DFT results

When Ga3 Ge3 S2 Sb3 Se1 (space group No. 157) is calculated with HSE06+D3(BJ), the theoretical E_g (direct) is 0.713 eV.

We ran WC on B1 Cu2 Se4 Tl1 (space group No. 82) and found that its formation energy is -0.14 eV per atom.

When ordered Zn0.25Cd0.75Te (space group No. 215) is calculated with HSE, the theoretical electronic band gap is 1.66 eV.

We ran LDA on As4 Ca3 Cd2 Cu2 (space group No. 164) ((11-20) plane strained biaxially by -1.5%) and found that its ΔE vs. the undeformed cell is 3.956 meV/atom and its mean in-plane stress σ_∥ (positive = tensile) is -2.110 GPa.

We ran GGA-PBEsol on zircon-type LuVO4 ((001) plane strained biaxially by +2.4%) and found that its min. optical phonon freq. at Γ (imag. as negative) is 100.4 cm⁻¹.

When Cd1 Cu2 Pb1 S4 (space group No. 121) is calculated with MS0, the theoretical electronic band gap is 0.00 eV.

We ran HLE16 on Be1 Li2 Si1 (space group No. 216) and found that its CBM effective mass is 0.41 m_e.

We ran HSE12 on La1 Li1 Te2 (space group No. 164) and found that its theoretical E_g (direct) is 2.393 eV.

When LaScAl2 (space group P4/mmm) is calculated with LDA, the N(E) within ~0.2 eV of E_F is 0.586 states/eV per atom and the average band velocity magnitude at E_F is 3.773 10⁵ m/s.

When Al2 In1 P3 (space group No. 119) ((001) in-plane biaxial strain of +2%, no out-of-plane cell relaxation) is calculated with HSE, the theoretical electronic band gap is 2.34 eV.

When ordered Hf0.5Ti0.5Ga (space group No. 123) is calculated with LDA, the N(E) within ~0.2 eV of E_F is 0.646 states/eV per atom and the average band velocity magnitude at E_F is 4.874 10⁵ m/s.

We ran r²SCAN on Ga4 Hf1 Sb4 Sc3 (space group No. 107) and found that its volume per atom is 21.9 Å^3/atom.

When Al1 Cu1 Mg2 Se4 (space group No. 121) ((100) plane strained biaxially by +1.5%) is calculated with r²SCAN, the volume per atom is 24.1 Å^3/atom.

When VRh2Pt (space group Ama2) is calculated with r²SCAN, the N(E) within ~0.2 eV of E_F is 0.739 states/eV per atom.

We ran HSE on Pd3 Se5 W1 (space group No. 146) and found that its N(E) within ~0.2 eV of E_F is 0.292 states/eV per atom.

We ran MACE-MPA-0 (machine-learned potential) on Ge1 O1 Ti2 (space group No. 160) (remark: doubtful: it relaxed to a cell whose proportions differ from the given one's by over 8%) and found that its min. optical phonon freq. at Γ (imag. as negative) is 116.7 cm⁻¹.